{"compound": "melt-quenched amorphous InGaZnO4 (quench rate 270 K/ps)", "system": "O atom (bonded to 2 Ga and 1 Zn; 3.55 Å from the defect) at an O vacancy holding two H (charge 0; as two H on metals; the missing O was bonded to 2 In and 2 Zn; nearest metals Zn at 1.8 Å, Zn at 2.0 Å, In at 2.2 Å, Ga at 3.4 Å and Ga at 3.5 Å)", "method": "LAK on r2SCAN geometries", "remark": "such values missed their lab check; a learned potential made the glass; includes a lasting rearrangement of the glass", "oxygen-17 quadrupolar coupling C_Q [MHz]": 5.64}